Simulation summary

crystal, system, theory, remark, d_TS(Hf–Cl) of the bond cleaved in the reaction [Å], lower limit of the transition-state imaginary frequency [cm^-1]
clean Co(0001), "reaction HfCp2Cl2 → Hf(C5H5)2Cl* + Cl* (HfCp2Cl2 = dichlorobis(cyclopentadienyl)hafnium), supercell area of 0.84 nm²", r2SCAN+rVV10, crowded by its periodic images, 3.00, 76